Computed values

PBEsol ΔSCF on r2SCAN geometries run on BN [F-43m], Be on B's site next to a vacancy of N, charge +2, atom: Be with 3 N at 1.57 to 1.58 Å, part of the defect (remark: such values missed their lab check, which had only other elements) finished: Be 1s binding energy minus that of beryllium substituting for boron in charge state -1 = 2.95 eV